Calculated properties

Si0.5Ge0.5(100)-(2×1), with one F on each dimer atom, etch step (*Ge)(*GeF)(*Si)SiF + F(g) → (*Ge)(*GeF)SiF2 + *Si• (F• breaking the Si-Si back bond), at a site where one Si atom starts bonded to F at 1.59, Si at 2.36, Ge at 2.39, Ge at 2.47 Å, 1.22 nm² cell; RPBE//r²SCAN+rVV10 (remark: not checked against measurements; its electronic state is in doubt; one random arrangement of the alloy); minimum ΔE_rxn over the sites sampled (separated reactants → product) -3.42 eV
α-cristobalite SiO2(101) with 4.9 single silanols per nm², band of the Si-O stretch of OH bonded to Si (mixed with the bend of OH bonded to Si; motion of the slab's own bonds; the lower in wavenumber of 2 such; one mode per cell) at the reacting site after the step O-HfCl3* + iPrOH → O-HfCl2(OiPr)* + HCl (earlier: HfCl4 binds at O-H and loses Cl as HCl), 1.6 nm² cell; PBEsol (remark: another conformer than in r2SCAN+rVV10; the product may have lower forms); d_avg of the bonds involved in the stretching mode 1.631 Å
hydroxylated wurtzite ZnO(0001), with 5.6 bridging OH per nm², surface Zn atom (bonded to 3 O, and to P of the adsorbate; 1.4 Å below the adsorbate-free surface's top heavy atom) beside intact adsorbed PH3, coverage 0.92 per nm²; r²SCAN ΔSCF on r²SCAN+rVV10 geometries (remark: its lab check passed, but had no case like this; the slab has an unscreened polarization field; the slab's own field lowers the top's lines by roughly 0.2 eV against the substrate's; its calibration, in a metal, may not carry over; a bond of the surface opens); E_B(Zn 2p3/2) (adsorbate-free surface E_vac = 0, calibrated to one experimental line) 1024.52 eV
SiH3Cl* dissociation to SiH2Cl* + H* over I-precovered (5.9 nm⁻²), Si-terminated C54-TiSi2(111), 1.36 nm² cell; r²SCAN+rVV10//rev-vdW-DF2 (remark: the same calculation in rev-vdW-DF2 missed its lab check on clean surfaces' barriers; the layer has a lower arrangement that the search missed; the saddle has no imaginary mode on a rigid slab; the surface itself rearranges; the layer rearranges into a higher form than its reference, and a lower one may exist); activation energy from the adsorbed reactant 0.44 eV
4H-carborundum, sulfur substituting for silicon (SSi), 4H polytype, charge -1, spin 1/2, on the quasi-cubic site of Si, about Cs symmetry, nucleus: C with 1 S at 1.87 Å and 3 Si at 1.88 Å, 3.27 Å from the atom with the most spin; r²SCAN on HSE06 geometries (remark: rough, as it's sensitive to the k-mesh; in a test radical the isotropic part was over 25% off the all-electron value); ¹³C Fermi contact term a 64.8 MHz; b(¹³C) (where A∥ = a + 2b) 12.7 MHz
bare W(110), Cl atom (bonded to Si) of intact adsorbed Si(nPr)Cl3, coverage 0.88 per nm²; r²SCAN ΔSCF on r²SCAN+rVV10 geometries (remark: its lab check passed, but had no case like this; at best metastable, as a reacted form is lower; a charge-transfer final state, so the main line may lie higher); Cl 2p3/2 binding energy (referenced to the Fermi level, calibrated to one measured line) 200.72 eV
solid Mg(C6H8B)2 (C6H8B has SMILES CB1C=C[CH-]C=C1), molecular crystal, space group P21/c, 2 formula units per primitive cell; r²SCAN+rVV10//rev-vdW-DF2 (remark: the same calculation in rev-vdW-DF2 missed its lab check on differences between like compounds); static sublimation energy without vibrational contributions 99.6 kJ/mol; ΔH_subl at T = 298 K 93.8 kJ/mol
Ta-site Re in amorphous Ta39Al14N47, mean over sites; r2SCAN (remark: a learned potential made the glass); QTAIM charge of Re 0.56 e; atomic volume of Re from Bader analysis 16.5 Å^3; magnetic moment of Re 0 Bohr magnetons; shortest interatomic distance from Re 2.06 Å